Simulation summary

Compound  System  Theory  Effective CN of O  Mean bond length around O [angstrom]
Hf0.5Zr0.5O2 with the monoclinic P21/c structure, Y acceptors on 12.5% of the cation sublattice, O-site vacancies (3.12%) providing charge compensation  clamped to the polar phase's (001) plane at -2% biaxial strain, in its own lowest orientation, one quasi-random Hf14Zr14Y4O62 cell  r2SCAN+rVV10  3.3  2.120